DFT results

With DD-RSH-CAM (Thomas-Fermi range), we obtain for amorphous In-Ga-Zn-O (In:Ga:Zn = 1:3:2) (remark: a learned potential made the glass; this method's gaps are too wide, to judge by measurements; larger cells give narrower gaps) a computed band gap counting localized tail states as band states of 4.75 eV.

With rev-vdW-DF2, we obtain for solid C6H16F4N2Si (SMILES C[N+]1(C)CC[N+](C)(C)[Si-2]1(F)(F)(F)F) (molecular crystal, space group P21, 2 formula units per primitive cell) a mean Si–F bond distance of 1.682 Å, a mean Si–N bond distance of 2.059 Å, a shortest F···H contact between neighbouring molecules of 2.27 Å, a shortest Si···H contact between neighbouring molecules of 3.13 Å and a shortest F···C contact between neighbouring molecules of 2.99 Å.

Calculations on substitutional Sn on the Zr site in monoclinic zirconium dioxide (charge +1, spin 1/2, about C1 symmetry, nucleus: Zr with 7 O at 2.05 to 2.27 Å, 2.27 Å from the atom with the most spin) with r2SCAN on HSE06 geometries yield an e²qQ/h (⁹¹Zr) of -31.9 MHz and a Voronoi atomic spin population ρ of -0.013 electrons.

Calculations on adsorbed CH<sub>2</sub>N on Ni–Si-terminated NiSi(010) (lattice constants ordered b < a < c) with r2SCAN+rVV10//rev-vdW-DF2 (remark: the same calculation in rev-vdW-DF2 missed its lab check) yield a formation energy referenced to gas-phase CH<sub>4</sub>, NH<sub>3</sub> and H<sub>2</sub> of 0.94 eV.

With PBE0-D3(BJ)//ωB97X-D3(BJ), we obtain for the gas-phase ion-pair formation e⁻ + ZnMe(SiH3) → ZnMe⁺ + SiH3⁻ + e⁻ (remark: not checked against measurements) a thermodynamic threshold energy at 0 K of 8.88 eV.

With ωB97M-V//ωB97X-D3(BJ), we obtain for the gas-phase dissociation Ga(iPr) → Ga + iPr (remark: not checked against measurements) a bond dissociation energy at 0 K of 2.21 eV.

Calculations on electron-impact ion-pair formation from gas-phase InCl<sub>2</sub>(PH<sub>3</sub>) producing InCl<sub>2</sub>⁻ and PH<sub>3</sub>⁺ with B2GP-PLYP-D3(BJ)//ωB97X-D3(BJ) (remark: not checked against measurements) yield a thermodynamic threshold energy at 0 K of 6.83 eV.

With ωB97M-V//ωB97X-D3(BJ), we obtain for gaseous Cu(dmap)2⁺ (cation of: bis(1-dimethylamino-2-propoxo)copper) a lowest-energy spin multiplicity of 1.

With r2SCAN on r2SCAN+rVV10 geometries, we obtain for an O atom (bonded to S; one of 2 alike) of gaseous methanesulfonic acid (MeSO3H) (isolated molecule) an atoms-in-molecules (AIM) charge on O in the ground state of -1.31 e, a Bader atomic charge q(O) in the core-hole final state, hole charge counted of -0.71 e and a CLS_max − CLS_min for O 1s over like atoms (initial state) of 0.09 eV.

Calculations on the band of the Hf-Cl stretch of Cl bonded to Hf (mixed with the torsion of OH bonded to Si; one mode per cell) at the reacting site after the step O-H* + HfCl4 → O-HfCl3* + HCl on amorphous SiO<sub>2</sub> with 4.1 OH/nm² (1.5 nm² cell) with r2SCAN+rVV10 (remark: one small patch, and a learned potential made the glass; the product may have lower forms) yield an average length of the stretching bonds of 2.306 Å, a bond-projected interatomic force constant in Cartesian coordinates of 16.0 eV/Å² and a weight of the assigned motion in the band of 76 %.

Calculations on the gas-phase dissociation ZrCpH⁻ → ZrH + Cp⁻ with ωB97M-V//ωB97X-D3(BJ) (remark: not checked against measurements; a ground state's spin is unsure) yield an E<sub>diss</sub> at 0 K of 3.40 eV.

Calculations on the reaction Mo((CH3)3CN)2(CH3)Cl* + H* → Mo((CH3)3CN)2Cl* + CH4* on Mo(110) with r2SCAN+rVV10//rev-vdW-DF2 (remark: this method puts whole depositions too far uphill; a ligand is bound by another atom than usual) yield a reaction energy at infinite separation of the adsorbed species of 0.73 eV.

With DFT (r2SCAN), we obtain for an O atom (bonded to 2 In and 2 Zn; 3.81 Å from the defect) at an O vacancy (charge 0; the missing O was bonded to 2 In and 2 Zn; nearest metals In at 1.5 Å, Zn at 1.9 Å, In at 2.6 Å, Zn at 3.0 Å and Zn at 3.0 Å) in amorphous ternary oxide containing indium and zinc in a mole ratio of 1 to 2 (remark: such values missed their lab check; a learned potential made the glass; the sign means little, as η is near 1) a ¹⁷O quadrupolar coupling constant C_Q of -0.90 MHz and an asymmetry η<sub>Q</sub> of the quadrupole coupling tensor of 0.98.

With TASK, we obtain for a-Hf<sub>0.5</sub>Zr<sub>0.5</sub>O<sub>2</sub>/a-SiO<sub>2</sub> interface with a nearby oxygen vacancy (2.7 Å into the amorphous Hf0.5Zr0.5O2 from interface 1, at a site bonded to 2 Hf + 1 Zr) (remark: one site in one model; the glass itself may hold the carrier; includes a wider rearrangement of the stack; not converged with the cell's size; a lower structure may be missing; the same calculation in HSE06 missed its lab check) a trap energy E<sub>T</sub> − E<sub>V</sub> for the +2/0 transition, with respect to the a-Hf<sub>0.5</sub>Zr<sub>0.5</sub>O<sub>2</sub> valence band of 4.19 eV.

With transition-state theory with Eckart tunneling on PW6B95-D3(BJ)//ωB97X-D3(BJ), we obtain for gas-phase H<sub>2</sub> activation by Rh(acac) leading to the oxidative addition product RhH<sub>2</sub>(acac) (acac: acetylacetonate) (remark: the same calculation in ωB97M-V missed its lab check on rates; in ωB97M-V at 300 °C it's limited by collisions, so only an upper bound; a ground state's spin is unsure; a lower saddle may exist; needs a change of spin, so may be far slower; overstated, as the saddle lies below the reactants; may be far slower at low pressure) a log₁₀ k<sub>∞</sub> at 100 °C (singlet PES, k<sub>∞</sub> in cm³ molec⁻¹ s⁻¹) of -8.8, a log₁₀ k<sub>∞</sub> at 200 °C (singlet PES, k<sub>∞</sub> in cm³ molec⁻¹ s⁻¹) of -8.8, a log₁₀ k<sub>∞</sub> at 300 °C (singlet PES, k<sub>∞</sub> in cm³ molec⁻¹ s⁻¹) of -8.7 and a log₁₀ k<sub>∞</sub> at 400 °C (singlet PES, k<sub>∞</sub> in cm³ molec⁻¹ s⁻¹) of -8.8.

Calculations on CH<sub>2</sub>C(O)CHC(CH<sub>2</sub>)O* → CH<sub>2</sub>C(O)CHC(CH)O* + H* on Co(0001) with optB88-vdW//rev-vdW-DF2 (remark: the same calculation in rev-vdW-DF2 missed its lab check) yield an activation energy from the adsorbed reactant of 0.86 eV.